Computed values

strontium metavanadate (space group C2/m, no. 12) (biaxial ε_∥ = +0.8%, (010) plane) was studied in DFT-HSE06, where its calculated energy gap equals 4.08 eV.
Within PET-OMAD-S (machine-learned potential), TiSnO4 (space group Pmma) (2 + 2 superlattice) is found to have a directionally averaged lattice thermal conductivity κ_L at room temperature of 5.532 W/mK and a lattice thermal conductivity (κ_xx + κ_yy + κ_zz)/3 at room temperature with one isotope per element of 5.554 W/mK.
Within r2SCAN+D3(BJ), SiSSe (space group Ima2, no. 46) (biaxial ε_∥ = +1%, (010) plane) is found to have an average volume per atom of 26.6 Å³ per atom.
Within r2SCAN+D3(BJ)-ATM, CdHgS2 (space group Pmc21, no. 26) (remark: doubtful) is found to have an ε_s of 13.5.